Calculated properties

- tetragonal SiS₂(1 1 0) slab, 10.0 Å thick film: GGA-PBE IP 6.75 eV
- HfSSe, atomically thin sheet: HSE06 hybrid DFT (remark: doubtful) IP 6.09 eV
- rhombohedral ordered Cd₀.₅Zn₀.₅Se₀.₅Te₀.₅(112̄0) slab in R3m, no. 160, 8.6 Å thick film: r2SCAN meta-GGA IP 5.74 eV
- β-Na₃SbS₄(0 0 1) slab, 17.8 Å thick film: HSE06@PBE IP 6.90 eV
- orthorhombic SnSeS(1 1 0) slab in Imma, no. 74, 13.5 Å thick film: PBE+D3(BJ) IP 5.83 eV
- Ga4TeS3, sheet: r2SCAN meta-GGA (remark: doubtful) IP 5.90 eV
- InSb-I(1 1 0) slab, 13.9 Å thick film: HSE06 hybrid DFT IP 4.89 eV; vs expt.: ionisation energy = 4.84 eV (single crystal, (110) face, 1x1 surface)
- cuprite-type Ag₂O(1 1 1) slab, 8.1 Å thick film: PBE+D3(BJ) IP 5.05 eV